Simulation summary

According to PBEsol ΔSCF on r²SCAN+rVV10 geometries, a Cl atom (in ClOS; bonded to S) of reacted SOCl2 (split into ClOS (on Si) and Cl (on Si)) on H–Si(100)(2×1) with one Si–H bond per dimer atom (coverage 0.85 per nm²) (remark: not checked against measurements; other products may be lower; less sure, as electrons probably drifted into a level that the hole pulls down) has a Cl 2p3/2 BE shift (reference: Cl attached to S in SOCl2 vapor) of -2.03 eV.
According to optB88-vdW//r²SCAN+rVV10, the reaction OH* + MeSO3H → O3SMe* + H2O (MeSO3H = methanesulfonic acid) on amorphous Al2O3 with 7.2 OH per nm² (1.11 nm² cell) (remark: not checked against measurements; one patch of a glass that a learned potential made; the slab has a lower form) has a reaction energy to the adsorbed products, relative to the separated reactants of -1.61 eV, a reaction energy to the fully separated products, referenced to the separated reactants of -0.23 eV and an energy required to desorb the gaseous product of 1.38 eV.
At the r²SCAN level, F occupying the oxygen site in amorphous 3:1:1 In-Ga-Zn oxide (at an O site originally bonded to Ga at 1.86 Å, Zn at 2.06 Å, In at 2.34 Å, In at 2.48 Å) (remark: a learned potential made the glass; not checked against measurements; one site in one model; in a larger cell the conduction band may take its electrons) shows a transition level (1+/1-) below Ec of -1.36 eV.
At the PBEsol + Boltzmann transport with a constant relaxation time level, BaAuSn3 (I4mm) (r2SCAN structure) (remark: the same calculation in r2SCAN missed its lab check on Hall coefficients for a constant mean free path; so anisotropic that a polycrystal's value can lie far from the mean) shows a low-field ordinary Hall constant at 295 K for a field applied along the a direction (positive if hole-like) of 8.75 ×10⁻¹⁰ m³/C, a low-field ordinary Hall coefficient RH at 295 K for B ∥ c of 7.32 ×10⁻¹⁰ m³/C and an ordinary ⟨RH⟩ (295 K, B → 0, orientation average) of 8.28 ×10⁻¹⁰ m³/C.
According to ωB97M-V//ωB97X-D3(BJ), dissociative electron attachment to gas-phase AlFBr yielding AlBr⁻ + F (remark: not checked against measurements) has a thermodynamic threshold (T = 0 K) of 4.32 eV.
According to GGA-PBEsol, polar orthorhombic ZrO2 (space group 29) with cation-site Ca at 3.12% and compensating O vacancies on 1.56% of the O sublattice ((111) film at +1% biaxial strain, one quasi-random Zr31CaO63 cell, single domain, axis 1 the long one and 3 along the polarization as counted from fluorite) (remark: not checked against measurements) has a piezoelectric constant e33 of -1.24 C m⁻², a piezoelectric constant e31 of -1.48 C m⁻², a piezoelectric constant e32 of -1.74 C m⁻², a piezoelectric constant e15 of -0.26 C m⁻² and a piezoelectric constant e24 of 0.75 C m⁻².
At the r²SCAN+rVV10//rev-vdW-DF2 level, the reaction CNH* → NH* + C* on Sc/Si-terminated ScSi(010) (axes c < a < b) (remark: not checked against measurements; the program warned about an electronic state) shows a reaction energy E_rxn, non-interacting separate adsorbates of 0.39 eV.
According to DD-RSH-CAM, indium at the zinc position (In(Zn)) in ZnTe (remark: this method missed its lab check) has a highest thermodynamically stable charge state of 1 e and a lowest stable net charge of -1 e.
According to HSE06-D3(BJ)//r²SCAN+rVV10, the reaction O-SiMe3* + OH → O-SiMe2(OH)* + Me (ligand's substitution by a radical; following O-H* + SiMe3(NMe2) → O-SiMe3* + HNMe2; the grafted Si is bonded to one O of the surface) on α-cristobalite SiO2(101) with 4.9 Q3 silanols (single Si-OH) per nm² (1.63 nm² cell) (remark: not checked against measurements) has an adsorption energy before reaction (negative if bound) of -0.18 eV and a reaction energy at the most stable site found, from separated reactants to separated products of -1.96 eV.
At the CCSD(T)//ωB97X-D3(BJ) level, the gas-phase dissociative electron attachment e⁻ + CH2F2 → CHF2 + H⁻ (remark: not checked against measurements) shows a thermodynamic threshold (T = 0 K) of 3.60 eV.
According to r²SCAN on r²SCAN+rVV10 geometries, a surface N atom (bonded to 3 Al, and to Si of the adsorbate; 0.1 Å above the adsorbate-free surface's top heavy atom) beside reacted SiF4 (split into F3Si (on Al and N) and F (on Al)) on bare AlN(10-10) (coverage 1.08 per nm²) (remark: other products may be lower) has a Bader atomic charge q(N) in the electronic ground state of -2.37 e and a N Bader charge (core-hole state, incl. hole charge) of -1.75 e.
At the r²SCAN-D4//ωB97X-D3(BJ) level, the dissociative (e,2e) reaction of gas-phase Rh(O2CH)2 leading to neutral Rh(O2CH) and structurally rearranged O2CH⁺ (remark: not checked against measurements) shows a thermodynamic threshold (T = 0 K) of 11.76 eV.
At the HSE level, V_O–H complex near the a-SiO2/a-InGaZnO4 interface, model 2 (5.7 Å into the amorphous SiO2 from interface 1) (remark: one site in one model; the passivant doesn't stay bonded at the defect; its depth differs with its charge; this method missed its lab check) shows an Et − Ev (+3/+1), a-InGaZnO4 of 2.04 eV.
According to r²SCAN, lanthanum at the silicon position (La(Si)) in Si2ON2 (Cmc2_1) has a nearest-neighbor La-O distance (charge state 0) of 2.13 Å, an off-center displacement of La (charge state 0) of 1.89 Å, a nearest-neighbor La-O distance (charge state -1) of 2.16 Å, an off-center displacement of La (charge state -1) of 0.92 Å, a nearest-neighbor La-O distance (charge state -2) of 2.28 Å and an off-center displacement of La (charge state -2) of 0.90 Å.
According to LAK on r²SCAN geometries, an In atom (bonded to 6 O; to 5 O without the defect; 2.23 Å from the defect) at an O vacancy (charge +2; the missing O was bonded to 2 In and 2 Zn; nearest metals Zn at 1.9 Å, In at 2.2 Å, In at 2.3 Å, Zn at 2.6 Å and Ga at 3.2 Å) in a-InGaZnO (In:Ga:Zn = 5:1:6) (remark: such values missed their lab check, which had only other elements; a learned potential made the glass) has a ¹¹⁵In NQCC (C_Q) of 313 MHz.
At the scalar-relativistic CCSD(T) level, an isolated pair of neutral Cl and Mn atoms (lowest electronic state found, classical scattering by the repulsive part of the potential, by centre-of-mass energy) (remark: not checked against measurements; less sure, as one determinant describes the pair poorly) shows a transport cross section at 100 eV of 3.10 Å², a transport cross section at 300 eV of 1.83 Å², a transport cross section at 1000 eV of 0.924 Å² and a transport cross section at 3000 eV of 0.428 Å².
At the scalar-relativistic PBE0 level, an isolated system of one neutral argon atom and one neutral tungsten atom (lowest electronic state found, relative to the separate atoms) (remark: not checked against measurements; lacks spin-orbit coupling, which matters here) shows a pair interaction energy at an interatomic distance of 1 Å of 142.8 eV, a pair interaction energy at an interatomic distance of 1.1 Å of 93.28 eV, a pair interaction energy at an interatomic distance of 1.2 Å of 62.25 eV, a pair interaction energy at an interatomic distance of 1.3 Å of 41.71 eV, a pair interaction energy at an interatomic distance of 1.4 Å of 27.98 eV and a pair interaction energy at an interatomic distance of 1.5 Å of 18.79 eV.
At the ωB97M-V//ωB97X-D3(BJ) level, the gas-phase dissociative ionization e⁻ + Cr(OH)2 → Cr(OH) + OH⁺ + 2 e⁻ (remark: not checked against measurements) shows a thermodynamic threshold (T = 0 K) of 17.08 eV.
According to r²SCAN-D4/SMD//B3LYP-D4, the aqueous cleavage of the Si-Si bond of SiH(GeH3)2-SiH3 (a cluster model of SiGe) by OH⁻ (3 further explicit waters, etchant at 1 mol/L, associative path) (remark: this method missed its lab check) has a maximum Gibbs energy rise from the reactants or any minimum to a later transition state at 25 °C of 67.6 kJ mol⁻¹ and a decadic logarithm of the Eyring–Polanyi rate per bond in s⁻¹ at 25 °C with etchant at 1 mol dm⁻³ of 1.0.
At the optB88-vdW//rev-vdW-DF2 level, zinc-blende CoN (remark: not checked against measurements; has imaginary modes) shows a Gf at 200 °C vs. solid Co and N2 gas at 1 bar (harmonic) of 0.160 eV atom⁻¹, a Gf at 300 °C vs. solid Co and N2 gas at 1 bar (harmonic) of 0.200 eV atom⁻¹ and a Gf at 400 °C vs. solid Co and N2 gas at 1 bar (harmonic) of 0.240 eV atom⁻¹.
At the r²SCAN+rVV10 level, Au on free-standing pristine graphene under +6% biaxial strain (tensile) (where it lands, in a periodic sheet of 72 atoms) shows a Φ (atom side) of 4.89 eV.
At the PBEsol on r²SCAN+rVV10 geometries level, Y dopant on the Al sublattice at the (10-10)-plane 180° domain wall in wurtzite AlN (the zigzag inversion boundary IDB*, charge 0, one defect per 185 Å² of wall) (remark: not checked against measurements) shows a binding energy of the defect to the domain wall, positive for attraction of 0.100 eV and an absolute difference in defect energy between the two domains of 0.000 eV.
At the r²SCAN level, GaN (P63mc) with Mg on 1.39% of the Ga sites (6.1×10²⁰ cm⁻³) (periodic array of neutral dopants, at the undoped r2SCAN lattice, no spin-orbit coupling) (remark: the same calculation in HSE06 missed its lab check) shows a calculated change in Eg with doping (host-like valence edge to host-like conduction edge) of 0.007 eV.
According to r²SCAN, a Zn atom (neighbours O at 1.93, 1.96 and 2.11 Å; H at 1.71 Å; nearest metal Zn at 2.84 Å; 1.71 Å from the defect) at an O vacancy holding one H (charge +1; as H on metal; the missing O was bonded to 4 Zn; nearest metals Zn at 1.8 Å, Zn at 2.0 Å, Zn at 2.5 Å, Zn at 3.0 Å and Ga at 3.0 Å) in a-GaZnO (Ga:Zn = 1:2) (remark: not checked against measurements; a learned potential made the glass; without the cell's charged background, about 0.2 eV higher per unit of positive charge; with the core hole its sign may differ) has an initial-state Zn 1s core-level shift (CLS) from the mean Zn binding energy in the defect-free film of 0.56 eV and an initial-state zinc 1s core-electron binding energy minus that of the same atom without the defect of 0.55 eV.